Simulation summary

## Cu3Ti-type Cu<sub>3</sub>Sn(1 0 0) surface, 4.3 Å film
PET-OMAD-S (machine-learned potential) results
surface energy σ: 1.02 J/m2

## CdI2-type PdTe<sub>2</sub>(11-20) surface, 10.1 Å film
r2SCAN results
remark: doubtful: it includes the strain energy of another functional's geometry
surface energy σ: 0.64 J/m2

## B2 YIr(1 1 0) surface (Pm-3m), 9.6 Å film
SevenNet-0 (machine-learned potential) results
surface energy σ: 1.07 J/m2

## Ti2ReRu (Fm-3m), (110) surface, 4.4 Å film
PBE results
surface energy σ: 2.56 J/m2

## rhombohedral ordered Sn<sub>0.5</sub>Ge<sub>0.5</sub>Se<sub>0.5</sub>Te<sub>0.5</sub>(11-20) surface (R3m), 6.3 Å film
PBE results
remark: doubtful: it includes the strain energy of another functional's geometry
surface energy σ: 0.31 J/m2

## wurtzite CdTe(10-10) surface (P6<sub>3</sub>mc), 15.8 Å film
LDA results
remark: doubtful: it includes the strain energy of another functional's geometry
surface energy σ: 0.32 J/m2

## tetragonal ordered In<sub>0.8</sub>Ga<sub>0.2</sub>P<sub>0.2</sub>As<sub>0.8</sub>(1 0 0) surface (I-4m2), 8.4 Å film
PBEsol results
surface energy σ: 0.58 J/m2

## anatase HfO<sub>2</sub>(1 1 0) surface, 5.6 Å film
CHGNet 0.3.0 (machine-learned potential) results
surface energy σ: 1.37 J/m2